Calculated properties

| compound | case | method | remark | result |
|---|---|---|---|---|
| SiO2 α-quartz (0001) surface with 9.7 geminal SiOH per square nanometre after addition of 2.8 HCl per square nanometre | one impact of a neutral 25 eV Ar atom, incident along the normal, on a line that passes 1.88 Å from Cl 2.1 Å above the top and 0.48 Å from H 0.6 Å above the top, slab at 0 K, depths below the host's highest atom, negative above it | r²SCAN molecular dynamics | the total energy wasn't well conserved; one trajectory, not a mean | rise in potential energy 365.9 fs into the simulation 6.66 eV; rise in potential energy 446.7 fs into the simulation 5.36 eV |
| AlN(0001), with three F for every four top Al atoms | recoil ejection of F from the surface, kick along the outward normal to the F atom, which has 1 F-Al bond to the surface and is outermost, 1.00 nm² cell at 0 K, one trajectory after a recoil of 8.022 eV | r²SCAN molecular dynamics | the fragment may still share charge with the slab where its flight was stopped | rise in potential energy 6.18 fs into the simulation 1.53 eV; rise in potential energy 13.32 fs into the simulation 3.27 eV; rise in potential energy 20.29 fs into the simulation 4.38 eV; rise in potential energy 30.09 fs into the simulation 5.40 eV; rise in potential energy 41.41 fs into the simulation 5.96 eV |